{"formula": "indium(III) phosphide (InP)", "sg": "Immm", "xc": "GGA-PBEsol", "calculated band gap [eV]": 0.00, "lab value": "InP (F-43m): band gap = 1.3 eV (300 K)"}
{"formula": "CoIrRu", "sg": "Imm2", "case": "-2.4% uniaxial strain along [001]", "xc": "GGA-PBE", "calculated band gap [eV]": 0.00}
{"formula": "Cd2SnZnO4", "sg": "Amm2", "xc": "HSE06@PBE", "calculated band gap [eV]": 1.02}
{"formula": "Zn3Cd2S3Se2", "sg": "R3m", "xc": "WC", "calculated band gap [eV]": 0.82}
{"formula": "Ta2Mo4CN5", "sg": "P3m1", "case": "+2% biaxial strain in the (0001) plane, other dimensions held", "xc": "r²SCAN", "calculated band gap [eV]": 0.00}
{"formula": "molybdenum diselenide (MoSe2)", "case": "two-dimensional crystal", "xc": "AM05", "calculated band gap [eV]": 1.60}
{"formula": "ZnMgO2", "sg": "R3m", "case": "+1.6% biaxial strain in the (0001) plane", "xc": "GLLB-SC", "calculated band gap [eV]": 3.81, "lab value": "Mg0.5Zn0.5O (alloy): band gap = 4.5 eV (film)"}
{"formula": "Ag2BaO2", "sg": "I41/amd", "case": "+1% biaxial strain in the (110) plane", "xc": "HSE06@PBE", "calculated band gap [eV]": 3.01}
{"formula": "Al2AsBi", "sg": "P3m1", "xc": "GGA-PBEsol", "calculated band gap [eV]": 0.00}
{"formula": "wurtzite ZnS", "sg": "P63mc", "case": "started as wurtzite", "xc": "GGA-PBEsol", "calculated band gap [eV]": 2.08, "lab value": "band gap = 3.91 eV (2H, 2 K, gap at Gamma)"}
{"formula": "TiHfPb2O6", "sg": "R3m", "xc": "r²SCAN", "calculated band gap [eV]": 2.93}
{"formula": "GeSi7", "sg": "P-43m", "case": "-1.2% biaxial strain in the (001) plane", "xc": "LDA", "calculated band gap [eV]": 0.17}
{"formula": "CsCl-type InRh", "sg": "Pm-3m", "xc": "WC", "calculated band gap [eV]": 0.00}
{"formula": "Ni2AsSb", "sg": "Cm", "xc": "GGA-PBEsol", "calculated band gap [eV]": 0.00}
{"formula": "NbTaO5", "sg": "Pmn21", "case": "+1% uniaxial strain along [010]", "xc": "HSE06@PBE", "calculated band gap [eV]": 4.04}
{"formula": "TiPbO2S", "sg": "P4mm", "case": "at 20 GPa", "xc": "HSE", "calculated band gap [eV]": 0.55}
{"formula": "AlGaAsSb", "sg": "P3m1", "case": "+2% biaxial strain in the (0001) plane", "xc": "GGA-PBEsol", "calculated band gap [eV]": 0.19}
{"formula": "H2CdO2", "case": "sheet, +2% biaxial strain in its plane", "xc": "GGA-PBEsol", "calculated band gap [eV]": 2.23}
{"formula": "NbTa5N3", "sg": "Cm", "case": "+2% biaxial strain in the (001) plane", "xc": "RPBE", "calculated band gap [eV]": 0.00}
{"formula": "B2NSb", "sg": "P3m1", "xc": "HSEsol", "calculated band gap [eV]": 0.00}
{"formula": "Ti4LaSr2NaO12", "sg": "P-42m", "case": "+1.6% biaxial strain in the (001) plane, other dimensions held", "xc": "r2SCAN+D3(BJ)", "calculated band gap [eV]": 2.24}
{"formula": "GeSnO4", "sg": "Cmmm", "xc": "PBE0", "calculated band gap [eV]": 3.09}
{"formula": "Ge3Si11", "sg": "R3m", "case": "+1% uniaxial strain along [0001], other dimensions held", "xc": "PBE0", "calculated band gap [eV]": 1.56}
{"formula": "GeSiO4", "sg": "Imm2", "case": "at 2.5 GPa", "xc": "HSE06@PBE", "calculated band gap [eV]": 6.26}
{"formula": "cadmium(II) sulfide (CdS)", "sg": "P63/mmc", "case": "+1% biaxial strain in the (11-20) plane", "xc": "HSE06@PBE", "calculated band gap [eV]": 1.29, "lab value": "unstrained CdS (wurtzite, P63mc): band gap = 2.42 eV (at Γ)"}
{"formula": "antifluorite magnesium plumbide", "case": "at 4.5 GPa", "xc": "GGA-PBEsol", "calculated band gap [eV]": 0.00}
{"formula": "B20 manganese monosilicide", "case": "-1.5% biaxial strain in the (001) plane", "xc": "revTPSS", "calculated band gap [eV]": 0.00, "lab value": "unstrained MnSi (P213): band gap = 0 eV (a metal, no gap)"}
{"formula": "AlCNi3", "sg": "Pm-3m", "case": "+4.5% uniaxial strain along [110]", "xc": "SCAN", "calculated band gap [eV]": 0.00}
{"formula": "Sr4CuCoN4", "sg": "C2/m", "case": "+0.5% biaxial strain in the (001) plane", "xc": "r²SCAN", "calculated band gap [eV]": 0.15}
{"formula": "zinc-blende SiGe", "sg": "F-43m", "xc": "revTPSS", "calculated band gap [eV]": 0.52, "lab value": "Si0.5Ge0.5 (alloy, amorphous): optical gap = 1.45 eV (film, hydrogenated a-Si,Ge:H, about 50 at.% Ge, glow discharge, Tauc plot)"}
{"formula": "W4S7Se", "sg": "P3m1", "case": "+1.6% biaxial strain in the (0001) plane", "xc": "PBE+D3(BJ)", "calculated band gap [eV]": 0.54}
{"formula": "L12 Cu3Ag", "sg": "Pm-3m", "case": "-2% biaxial strain in the (001) plane", "xc": "AM05", "calculated band gap [eV]": 0.00}